Calculated properties

With rSCAN, we obtain for TiCo6Si3Ge3 (P3m1) (remark: doubtful: it includes the strain energy of another functional's geometry) an energy relative to the composition-weighted average of TiCo6Ge6 and TiCo6Si6 in their P6/mmm forms of 11.68 meV per atom.